Calculations on La2Rh2PdGe3 (Amm2, No. 38) (at the lattice parameters of La2Rh2PdSi3) with r2SCAN meta-GGA yield a ⟨d_NN⟩ of 2.630 angstrom and an average distance from the Ge site to its first coordination shell of 2.453 angstrom.
With r2SCAN meta-GGA, we obtain for PdAl2 (Fm-3m, No. 225) (biaxially strained by -1.5% in the (110) plane, cell otherwise fixed) a ⟨d_NN⟩ of 2.525 angstrom, a smallest first-neighbour distance of palladium of 2.525 angstrom and a longest Pd–neighbour distance in the first coordination sphere of 2.535 angstrom.
Calculations on Ir2Pt5Ge3Si5 (R3m, No. 160) (at the lattice parameters of Co2Pt5Ge3Si5) with GGA-PBEsol yield a ⟨d_NN⟩ of 2.437 angstrom and an average distance from the Ir site to its first coordination shell of 2.472 angstrom.
With r2SCAN meta-GGA, we obtain for NiTlSe (C2/m, No. 12) (at the lattice parameters of PtTlSe) a ⟨d_NN⟩ of 2.475 angstrom and an average distance from the Ni site to its first coordination shell of 2.373 angstrom.
With HSE06 hybrid DFT, we obtain for CdCoF5 (Immm, No. 71) (+1.2% shear deformation between [010] and [001]) a ⟨d_NN⟩ of 1.933 angstrom, a smallest first-neighbour distance of cobalt of 1.833 angstrom and a longest Co–neighbour distance in the first coordination sphere of 1.959 angstrom.
Calculations on Ca3Sc2O7 (I4/mmm, No. 139) (at the lattice parameters of Ba3Sc2O7) with r2SCAN meta-GGA yield a ⟨d_NN⟩ of 2.249 angstrom and an average distance from the Ca site to its first coordination shell of 2.897 angstrom.
With HSE06 hybrid DFT, we obtain for GaAl5As4Sb2 (P3m1, No. 156) (+3.6% shear deformation between [0001] and [1-100]) a ⟨d_NN⟩ of 2.501 angstrom, a smallest first-neighbour distance of antimony of 2.581 angstrom and a longest Sb–neighbour distance in the first coordination sphere of 2.666 angstrom.
With rev-vdW-DF2, we obtain for ordered SnS0.6Se1.2Te0.2 (P3m1, No. 156) (at the lattice parameters of Pt5S3Se6Te) a ⟨d_NN⟩ of 2.639 angstrom and an average Sn-site bond length (6 nearest neighbors) of 2.652 angstrom.
Calculations on rock-salt ZnO (Fm-3m) with rev-vdW-DF2 (remark: doubtful) yield a ⟨d_NN⟩ of 2.154 angstrom and an average Zn-site bond length (2 nearest neighbors) of 2.154 angstrom.
Calculations on ZrSPo (Pnma, No. 62) (uniaxially strained by +3% along [100], zero transverse strain) with r2SCAN+D3(BJ) yield a ⟨d_NN⟩ of 2.703 angstrom, a smallest first-neighbour distance of zirconium of 2.544 angstrom and a longest Zr–neighbour distance in the first coordination sphere of 2.564 angstrom.
With GGA-PBEsol, we obtain for CeCuIn2 (Cmcm, No. 63) (at the lattice parameters of CePdIn2) a ⟨d_NN⟩ of 2.815 angstrom and an average Cu-site bond length (9 nearest neighbors) of 2.919 angstrom.
Calculations on NaLiGaSbS4 (P2/m, No. 10) (at the lattice parameters of NaLiScSbS4) with HSE06 hybrid DFT yield a ⟨d_NN⟩ of 2.619 angstrom and an average Ga-site bond length (6 nearest neighbors) of 2.528 angstrom.